Calculated properties

compound & symmetry & method & slope of Eg versus pressure [meV/GPa] & calculated hydrostatic deformation potential of the gap (dE_g/dlnV) [eV] & calculated derivative of the smallest direct gap with respect to ln V [eV] & bulk modulus of elasticity [GPa] \\
\hline
Cl6 Ir1 Na1 Rb2 & P-3m1, no. 164 & r2SCAN+rVV10 & -91.5 & 1.18 & 1.21 & 12.8 \\